{"compound": "one He atom on free-standing monolayer 1H-MoS2 with a vacancy of one Mo and all its six S neighbours", "system": "at the physisorption minimum", "method": "RPBE-D3(0) on r²SCAN+rVV10 geometries", "total magnetic moment [Bohr magnetons]": 6}
{"compound": "a Si vacancy near the interface of SiO2 on relaxed Si0.5Ge0.5(001)", "system": "0.8 Å into the Si0.5Ge0.5 from interface 2, at a site bonded to 1 Ge + 2 O + 1 Si", "method": "HSE06", "remark": "one site in one model; the defect moves or rebonds away from this site", "net spin moment of the cell at charge -2 [Bohr magnetons]": 0.00, "d_min(O-Si) across the vacancy, q = -2 [Å]": 1.65}